BaSbI (P2_1/m, No. 11); HSE06+D3; calculated band gap 0.00 eV
Sr2CuZn2P3 (P6_3/mmc, No. 194); HSE06 hybrid DFT; calculated band gap 0.81 eV
Ga2TiF6 (R3m, No. 160); DFT (PBEsol); calculated band gap 2.60 eV
AsSeI (Pnma, No. 62); HSE06 hybrid DFT; calculated band gap 1.60 eV
CrB-type ZrSi; r2SCAN meta-GGA; calculated band gap 0.00 eV [measured: ZrSi (phase not stated): band gap = 0 eV (metallic, no gap)]
CsHgScSe3 (P2_1/m, No. 11); r2SCAN+rVV10; calculated band gap 1.43 eV
Na24BeTe7F12 (P-43m, No. 215); r2SCAN meta-GGA; calculated band gap 3.06 eV
Li6MgTiN4 (P-43m); HSE06 hybrid DFT; calculated band gap 4.02 eV
Sr5Sb2O2 (Pbam, No. 55); r2SCAN+rVV10; calculated band gap 1.31 eV
YZnON (P3m1, No. 156); DD-r2SCANH with spin-orbit coupling; calculated band gap 3.94 eV
monoclinic ScOF (P2_1/c, No. 14); HSE06 hybrid DFT; calculated band gap 6.40 eV
CuAuCl2 (C2/c); HSE06 hybrid DFT; calculated band gap 2.49 eV
Sc2Zr12Ni10Cu41 (P-6, No. 174); r2SCAN meta-GGA; calculated band gap 0.00 eV
BiInBr6 (R-3, No. 148); r2SCAN+rVV10; calculated band gap 2.38 eV
Ta2Au7Cd6 (I4/mmm, No. 139), non-spin-polarized; r2SCAN+rVV10; calculated band gap 0.00 eV
GeSi (P6_3mc, No. 186); HSE06 hybrid DFT; calculated band gap 1.06 eV [measured: Si0.5Ge0.5 (alloy, amorphous): optical gap = 1.43 eV (film, hydrogenated a-Si,Ge:H, about 50 at.% Ge, magnetron sputtered, Tauc plot)]